| Formula | Space group | Method | Result |
|---|---|---|---|
| Al1 Nb6 Sb1 | Pm-3 | r2SCAN | field gradient Vzz (Nb) 8.82 ×10²¹ V/m²; field gradient's asymmetry (Nb) 0.86; quadrupole coupling size (Nb) 68.2 MHz; highest NQR line (Nb) 10.7 MHz; field gradient Vzz (Al) 0.00 ×10²¹ V/m²; field gradient Vzz (Sb) 0.00 ×10²¹ V/m² |
| Cu1 Pd3 Sb1 | P2_1/m | r2SCAN | mean Bader basin volume (Pd) 16.3 Å³; mean Bader basin volume (Cu) 11.5 Å³; mean Bader basin volume (Sb) 17.2 Å³ |
| Ge1 La6 Sb5 | C2/m | r²SCAN+rVV10 | bulk modulus 57 GPa |
| Fe1 Ru1 Te4 | P2/m | r2SCAN | electron mass (at 6° from [10−1]) 0.79 m_e; electron mass (along b) 1.8 m_e; electron mass (at 4° from [101]) 2.6 m_e |
| MgCu15Zn4 | P4/mmm | r2SCAN | mean Bader charge (Mg) 1.58 e; mean Bader charge (Cu) -0.17 e; mean Bader charge (Zn) 0.23 e |
| Al8 Mg3 Sr3 | Immm | r2SCAN | mean Bader charge (Sr) 1.27 e; mean Bader charge (Mg) 0.97 e; mean Bader charge (Al) -0.84 e |
| Hg11Ga4P4Cl16 | C2/m | r²SCAN+rVV10 | electron density of states mass 0.55 m_e; effective density of conduction states at 300 K 1e+19 per cm³; distance to the next conduction band 0.06 eV; hole mass 6.1 m_e; hole density of states mass 6.1 m_e; effective density of valence states at 300 K 3.8e+20 per cm³ |
| RbNiPaTe4 | P21/m | r²SCAN+rVV10 | site moments (Ni) 0.15 μB; site moments (Pa) -0.04 μB |